rhombohedral cobalt zirconium titanium oxide Co2ZrTiO6 [R3, No. 146]; PBE; theoretical density 5.306 g/cm^3; mean nearest-neighbour distance 1.985 angstrom; unit cell dimension a 5.227 angstrom; c-axis lattice parameter 14.01 angstrom; average Co-site bond length (6 nearest neighbors) 2.124 angstrom
SiO2 [P1]; PBE; theoretical density 1.903 g/cm^3; mean nearest-neighbour distance 1.628 angstrom; unit cell dimension a 4.960 angstrom; lattice parameter b 7.138 angstrom; c-axis lattice parameter 7.148 angstrom; shortest Si nearest-neighbor distance 1.617 angstrom; vs experiment: density = 2.281 g/cm³ (α-tridymite, triclinic (pseudo-orthorhombic))
orthorhombic hafnium tantalum chromium nitride HfTaCrN3 [Imm2, No. 44]; PBEsol; theoretical density 12.30 g/cm^3; mean nearest-neighbour distance 2.119 angstrom; unit cell dimension a 3.063 angstrom; lattice parameter b 4.359 angstrom; c-axis lattice parameter 9.170 angstrom; average Cr-site bond length (6 nearest neighbors) 2.141 angstrom
Li2Ag3F6 [C2/m]; PBE; theoretical density 5.285 g/cm^3; mean nearest-neighbour distance 2.012 angstrom; unit cell dimension a 5.578 angstrom; lattice parameter b 5.413 angstrom; c-axis lattice parameter 9.565 angstrom; angle between the a and c axes of the conventional cell 100.7 °